When a neutral V_Sb center in ordered In0.25Ga0.25Al0.5Sb (space group P-42m, #111) (32-atom supercell) is calculated with BEEF-vdW, the D(E) averaged from about 0.4 eV below to about 0.4 eV above EF is 0.405 states/eV per atom.
When intermetallic PtPd3Ga4 (space group R3, #146) is calculated with GAM, the D(E) averaged from about 0.4 eV below to about 0.4 eV above EF is 0.273 states/eV per atom.